Simulation summary

compound	case	theory	remark	shortest bond from adsorbate Al to surface F [Å]	largest change in Al-Cl bond length on adsorption [Å]
AlCl3 adsorbed on Si(111), with one F on each top Si atom	coverage 0.87 per nm², intact	r2SCAN+rVV10	an idealized termination	1.98	0.021